Calculated properties

Heusler TiCu2Al, point defect Hg_{Al}, 1 in 8 / vdW-DF2 / density of states within about 0.4 eV of the Fermi level: 0.456 states/eV per atom